Q: What does DFT-HSE06 give for a gallium–gallium defect pair (GaSn–GaSn) in rutile tin(IV) oxide [P42/mnm] (charge -1, spin 1/2, about Cs symmetry, nucleus: Sn with 6 O at 2.06 to 2.09 Å, 4.76 Å from the atom with the most spin, mean of 2 alike) (remark: the isotropic part lacks core polarization)?
A: The isotropic ¹¹⁹Sn hyperfine coupling constant A_iso is 11.2 MHz and the anisotropic ¹¹⁹Sn hyperfine coupling constant b (A∥ = a + 2b) is -0.94 MHz.